Simulation summary

Ir6Y17LuO36 (P1) by r²SCANh => mean atomic volume 13.6 Å^3/atom
trigonal Te, fluorine at an interstitial site (F_i) by the study of a defect (r²SCAN+rVV10, against HSE06's band edges) => defect formation energy E_f (EF at midgap, most favorable chemical potentials) 1.10 eV, formation energy of the interstitial with the Fermi level at midgap, referenced to the pure element -1.73 eV
CaSr15Ge16O48 (Fm-3m) by r²SCANh => net spin moment 0.00 μB/atom
Nb2MoO8 (P1), Rh on Nb's site by r²SCAN, against HSE06's band edges => donor level below the CBM 2.36 eV, defect acceptor level above the valence band edge 2.13 eV, energy separation between the deepest defect level and the nearest band edge 1.16 eV, defect PL peak position 1.38 eV, classical barrier for nonradiative carrier capture 0.63 eV